dried amorphous SiO2, with strained, exposed Si and 1.4 free OH per nm², Si atom (in H6NSi2; bonded to 3 H and N; one of 2 alike) of reacted trisilylamine (split into H6NSi2 (on Si) and SiH3 (on O)), coverage 0.69 per nm² / r2SCAN+rVV10 (remark: one small patch, and a learned potential made the glass; the surface is metastable, as it has a lower form; other products may be lower) / bonded Si–H distance 1.48 Å / bonded Si–N distance 1.74 Å / height above the topmost non-hydrogen atom of the adsorbate-free surface 2.0 Å
pristine NiSi(010) in the Pnma setting with b as the smallest lattice parameter, Si atom (in SiH2; bonded to 2 H, and to 2 Ni of the surface; one of 2 alike) of reacted Si2H6 (split into H4Si2 (on Ni) and 2 × H (on Si)), at a coverage of 0.89/nm² / r2SCAN+rVV10 (remark: the thin slab distorts; the surface is metastable, as it has a lower form; other products may be lower) / bonded Si–H distance 1.49 Å / minimum adsorbate–substrate bond length d(Si–Ni) 2.26 Å / longest Si–Ni bond length to the surface 2.34 Å / height above the topmost non-hydrogen atom of the adsorbate-free surface 2.0 Å
bare (100)-oriented silicon surface with asymmetric dimers in a primitive (2×2) pattern, Si atom (in H8NSi3; bonded to 3 H and N; Si-N 1.75 Å) of reacted trisilylamine (split into H8NSi3 (on Si) and H (on Si)), at a coverage of 0.85/nm² / r2SCAN+rVV10 (remark: other products may be lower) / bonded Si–H distance 1.48 Å / height above the topmost non-hydrogen atom of the adsorbate-free surface 3.7 Å
H-terminated Si$_{0.5}$Ge$_{0.5}$(100)-(2×1) (one H per dimer atom), surface Si atom (bonded to H, Si and Ge, and to C of the adsorbate; 0.1 Å below the adsorbate-free surface's top heavy atom) beside intact adsorbed 1,3-dimethylimidazol-2-ylidene, at a coverage of 0.82/nm² / r2SCAN+rVV10 (remark: one random arrangement of the alloy; at best metastable, as a reacted form is lower; a bond of the surface opens) / bonded Si–H distance 1.50 Å / d_Si-Si 2.37 Å / bonded Si–Ge distance 2.39 Å / d(Si–C_ads) 1.92 Å
Ir(111)-(2×2) with 0.25 ML of O in fcc sites, Si atom (in ClHSi; bonded to H and Cl, and to O and Ir of the surface) of reacted SiH2Cl2 (split into ClHSi (on Ir and O), OH (with O from the slab, with no bond to the surface) and Cl (on Ir)), at a coverage of 0.98/nm² / r2SCAN+rVV10 (remark: other products may be lower) / bonded Si–H distance 1.48 Å / bonded Si–Cl distance 2.21 Å / length of the Si-O bond to the substrate 1.64 Å / length of the Si-Ir bond to the substrate 2.32 Å / height above the topmost non-hydrogen atom of the adsorbate-free surface 1.1 Å
clean AlN(10$\bar{1}$0), Si atom (in ClH2Si; bonded to 2 H and Cl, and to N of the surface) of reacted SiH2Cl2 (split into ClH2Si (on Al and N) and Cl (on Al)), at a coverage of 1.08/nm² / r2SCAN+rVV10 (remark: other products may be lower) / bonded Si–H distance 1.47 Å / bonded Si–Cl distance 2.29 Å / length of the Si-N bond to the substrate 1.73 Å / height above the topmost non-hydrogen atom of the adsorbate-free surface 1.9 Å
bare (100)-oriented germanium surface with asymmetric dimers in a primitive (2×2) pattern, Si atom (in ClH2Si; bonded to 2 H and Cl, and to Ge of the surface) of reacted SiH2Cl2 (split into ClH2Si (on Ge) and Cl (on Ge)), at a coverage of 0.78/nm² / r2SCAN+rVV10 (remark: other products may be lower) / bonded Si–H distance 1.48 Å / bonded Si–Cl distance 2.08 Å / length of the Si-Ge bond to the substrate 2.37 Å / height above the topmost non-hydrogen atom of the adsorbate-free surface 1.7 Å
bare β-Si3N4(0001), surface Si atom (bonded to H and 3 N; 0.2 Å below the adsorbate-free surface's top heavy atom; one of 2 alike) beside reacted SiH4 (split into SiH3 (on N and Si) and H (on Si)), coverage 0.67 per nm² / r2SCAN+rVV10 (remark: the surface is metastable, as it has a lower form; other products may be lower) / bonded Si–H distance 1.46 Å / length of the shortest silicon–nitrogen bond 1.73 Å / length of the longest silicon–nitrogen bond 1.79 Å
bare RuAl(110), Si atom (in C4H11NSi; bonded to H and N, and to 2 Ru and Al of the surface) of reacted SiH3(NEt2) (split into C4H11NSi (on Al and Ru) and 2 × H (on Ru)), coverage 1.00 per nm² / r2SCAN+rVV10 (remark: other products may be lower) / bonded Si–H distance 1.50 Å / bonded Si–N distance 1.85 Å / minimum adsorbate–substrate bond length d(Si–Ru) 2.34 Å / longest Si–Ru bond length to the surface 2.35 Å / length of the Si-Al bond to the substrate 2.60 Å / height above the topmost non-hydrogen atom of the adsorbate-free surface 1.9 Å
Mo(110) slab with a p(2×1) array of O adatoms in threefold-coordinated hollows (½ monolayer), Si atom (in SiH3; bonded to 3 H, and to O of the surface) of reacted SiH4 (split into SiH3 (on O) and H (on Mo)), at a coverage of 0.89/nm² / r2SCAN+rVV10 (remark: other products may be lower) / bonded Si–H distance 1.48 Å / length of the Si-O bond to the substrate 1.68 Å / height above the topmost non-hydrogen atom of the adsorbate-free surface 1.9 Å